First-principles data

formula & symmetry & method & result \\
\hline
trigonal SrGaGe (strontium gallium germanide) & P3m1, #156 & r2SCAN meta-GGA & absorption cross section per particle volume (C$_{abs}$/V) for a small sphere immersed in water, 400 to 700 nm 13 μm²/μm³; absorption cross section per particle volume (C$_{abs}$/V) for a small sphere immersed in water, 700 to 1350 nm 8.3 μm²/μm³ \\
monoclinic Lu$_3$Y$_{13}$O$_{24}$ (lutetium yttrium oxide) & C2, #5 & r2SCAN meta-GGA & compression modulus 152 GPa \\